Computed values

formula; space group; case; theory; remark; result
CdZn₅S₆; R3; -; HSE06; -; calculated minimum direct energy gap 3.095 eV
CdMn₃Se₂Te₂; R3m; at 1 GPa; LDA; not the ground state; "mean density of states in a window of roughly ±0.2 eV centred on EF 0.383 states/eV per atom; DOS spin polarization near EF -71.42 %; largest atomic spin magnetic moment 4.737 μ_B"
Ga2RuIr; Fm-3m; -; MACE-MPA-0 (machine-learned potential); -; "speed of sound (longitudinal, polycrystalline) 5.223 km s⁻¹; vt (polycrystal) 2.671 km s⁻¹; ΘD (elastic) 369.2 K"
Mg₂SnSiAs₄; I4̄; -2% biaxial strain in the (100) plane; PBEsol; -; "strong optical absorption onset E_onset at 10 μm⁻¹ 1.822 eV; power reflection coefficient at 589 nm 41.56 %; n at 589 nm 4.312; extinction coefficient κ (λ = 589 nm) 1.139; n at 193 nm 1.248; extinction coefficient κ (λ = 193 nm) 2.429"